Simulation summary

crystal  space group  case  theory  remark  result
Mn2CaRb2Te4  No. 12  -  PET-OMat-S (machine-learned potential)  -  isotropic shear modulus μ (Hill approximation) 10.43 GPa; isotropic Young's modulus in the Voigt–Reuss–Hill (VRH) scheme 26.41 GPa; VRH Poisson's ratio 0.266; longitudinal wave velocity of the polycrystalline aggregate 2.772 km/s; aggregate shear-wave velocity V_S 1.565 km/s; θ_D^el 157.0 K
ZnAgLaSr  No. 8  -  MS-B86bl  doubtful: it includes the strain energy of another functional's geometry  ΔE_f -0.2 eV per atom
TlNi5P  No. 123  -  DFT (r2SCAN)  -  bulk modulus B 183 GPa
Ni4Ti3Ge2Si2  No. 71  -  SevenNet-0 (machine-learned potential)  without LO-TO splitting  highest-frequency Γ mode without LO–TO splitting 402 cm^-1
Al7Ti  No. 225  -  SevenNet-l3i5 (machine-learned potential)  -  cell volume per atom 16 Å^3/atom
Na2SnSeTe  P21/m  -  DFT-PBEsol  doubtful  optical absorption threshold at 10 per micron 1.378 eV; spectral reflectance at 589 nm 26.67 %
ZnSiN2  R-3m  on the lattice of ZnCN2  DFT (r2SCAN)  -  DOS within ~0.2 eV of E_F 0.116 states/eV per atom
Zn2BaSi2O7  No. 63  [100], [001] shear strain component = +3%  DFT (r2SCAN)  -  avg. NN distance r_NN 1.761 Å; shortest bond length from Zn to its first coordination sphere 1.944 Å; distance from Zn to its farthest first-shell neighbor 1.988 Å
HfOS  P213  -1.5% uniaxial strain along [001]  DFT (r2SCAN)  -  cell volume per atom 15 Å^3/atom
TaCd12  Im-3  -  DFT (r2SCAN)  -  ρ_calc 8.865 g/cc; avg. NN distance r_NN 2.993 Å; a 8.306 Å; mean bond length between the Ta site and its 12 nearest neighbours 3.005 Å
SnAlAuSe4  No. 5  I-4-type ordering  hybrid DFT (HSE06)  -  median optical excitation energy 4.713 eV
AlIn5P6  No. 6  -  DFT-PBEsol  -  conduction-band effective mass 0.08 m_e